{"formula": "bare W(110) vs. AlN(0001) with every outermost Al atom capped, NH₂:NH₃ = 3:1", "case": "initial uptake of tetrakis(dimethylamido)hafnium after the inhibitor acetic acid (100 Pa; a full layer wherever it stays), 10 Pa precursor partial pressure", "xc": "transition-state theory on optB88-vdW//r²SCAN+rVV10 (no better than guessing on published processes)", "remark": "r2SCAN+rVV10 missed its lab check on sticking probabilities; first steps on ideal surfaces, not a film's selectivity; this approach missed its lab check on selectivity; uptake on W(110) is rough", "log10[uptake rate on W(110) / uptake rate on AlN] at 150 °C": -27.4, "log10[uptake rate on W(110) / uptake rate on AlN] at 250 °C": -22.6, "log10[uptake rate on W(110) / uptake rate on AlN] at 350 °C": -19.4}